{"formula": "tetragonal In₂ZnRh₄Y", "sg": "P4/mmm", "xc": "r²SCAN", "elastic stiffness constant C11 [GPa]": 255, "elastic stiffness constant C12 [GPa]": 96.3, "elastic stiffness constant C13 [GPa]": 120, "elastic stiffness constant C33 [GPa]": 242, "elastic stiffness constant C44 [GPa]": 76.5, "elastic stiffness constant C66 [GPa]": 69.2}
{"formula": "monoclinic CuSbBO₅", "sg": "C2/c", "xc": "r²SCAN", "electron effective mass m* [m₀]": 14.00}
{"formula": "hexagonal MgTe (magnesium telluride)", "sg": "P6₃/mmc", "xc": "r2SCAN+rVV10", "pressure derivative of the band gap [meV/GPa]": 15.5, "computed dE_g/d ln V [eV]": -0.80, "computed dE_g^dir/d ln V [eV]": -1.93, "inverse volume compressibility [GPa]": 51.8}
{"formula": "tetragonal Al₄Ir₅Ti", "sg": "P4/mmm", "xc": "r²SCAN", "D(E_F) [per eV per atom]": 0.22}